First-principles data

Crystal, System, Method, Remark, "Core-level C 1s binding energy (from the vacuum level of the adsorbate-free surface, calibrated to one measured line) [eV]"
amorphous SiO2 surface with Si-CH3 species at an areal density of 4.1 nm⁻², "C atom (in a molecule with no bond to the surface; bonded to 2 H and 2 C) of intact adsorbed (3-aminopropyl)triethoxysilane, coverage 0.69 per nm²", r2SCAN ΔSCF on r2SCAN+rVV10 geometries, "its lab check passed, but had no case like this; one small patch, and a learned potential made the glass", 289.23
"Si(100)-(2×1), with one OH and one H on each dimer, and every OH on the same side of the row", "C atom (bonded to 3 H and C; one of 3 alike) of intact adsorbed GaEt3, coverage 0.85 per nm²", PBEsol ΔSCF on r2SCAN+rVV10 geometries, "its lab check passed, but had no case like this", 288.77